DFT results

With PBEsol, we obtain for substitutional manganese on the cobalt site (Mn_Co) in uranium cobalt germanide UCo2Ge2 [I4/mmm, tetragonal] (1 in 10) (remark: doubtful) a density of states within about 0.4 eV of the Fermi level of 1.699 states/eV per atom, a spin polarisation near the Fermi level of 55.25 %, a net spin moment of the cell of 11.52 μB and a largest spin moment on one atom of 1.593 μB.

Calculations on neutral interstitial nitrogen (N_i) in Cu4Te2S [P2_1/m, monoclinic] (28-atom cell) with r²SCAN yield a density of states within about 0.4 eV of the Fermi level of 0.472 states/eV per atom.